{"formula": "tetragonal LiLu₂AgTe₄ (lithium lutetium silver telluride)", "sg": "No. 81", "xc": "r2SCAN+rVV10", "bulk modulus K [GPa]": 48}
{"formula": "hexagonal tungsten monosulfide (WS)", "sg": "No. 176", "xc": "r2SCAN+D4", "bulk modulus K [GPa]": 41}
{"formula": "W6O17", "sg": "P2/m", "xc": "r²SCAN", "bulk modulus K [GPa]": 172}
{"formula": "Ti2V2SnC3", "sg": "P63/mmc", "xc": "r²SCAN", "bulk modulus K [GPa]": 173}
{"formula": "hexagonal MnAuS₂ (manganese gold sulfide)", "sg": "No. 187", "xc": "r²SCAN", "bulk modulus K [GPa]": 71}
{"formula": "Os3Se8", "sg": "R-3", "xc": "r²SCAN", "bulk modulus K [GPa]": 99}
{"formula": "cubic HfZr₃N₄ (hafnium zirconium nitride)", "sg": "No. 221", "xc": "r²SCAN", "bulk modulus K [GPa]": 269}
{"formula": "hexagonal trisilicon tetranitride (Si₃N₄)", "sg": "No. 176", "observed": "Si3N4 (γ (cubic spinel), Fd-3m): bulk modulus 300 GPa (polycrystal)", "xc": "r²SCAN", "bulk modulus K [GPa]": 183}
{"formula": "monoclinic In₈Al₄SbAs₁₁", "sg": "No. 6", "xc": "r2SCAN+rVV10", "bulk modulus K [GPa]": 64}
{"formula": "tetragonal Fe₆GaSb₃ (iron gallium antimonide)", "sg": "No. 123", "xc": "r²SCAN", "bulk modulus K [GPa]": 84}
{"formula": "orthorhombic Ir₈Si (iridium silicide)", "sg": "No. 65", "xc": "r²SCAN", "bulk modulus K [GPa]": 335}
{"formula": "NaCaScGeO5", "sg": "Cmme", "xc": "r²SCAN", "bulk modulus K [GPa]": 110}
{"formula": "tetragonal NbCrC (niobium chromium carbide)", "sg": "No. 129", "xc": "r²SCAN", "bulk modulus K [GPa]": 177}
{"formula": "cubic neodymium hexaboride (NdB₆)", "sg": "No. 221", "observed": "bulk modulus 205 GPa (single crystal, 200 K, ultrasonic)", "xc": "GGA-PBEsol", "bulk modulus K [GPa]": 181}
{"formula": "tetragonal Ba₁₇Hf₁₈N₃₆ (barium hafnium nitride)", "sg": "No. 99", "xc": "r²SCAN", "bulk modulus K [GPa]": 108}
{"formula": "rhombohedral Sc₇Co₈Sn₇ intermetallic", "sg": "No. 146", "xc": "r²SCAN", "bulk modulus K [GPa]": 87}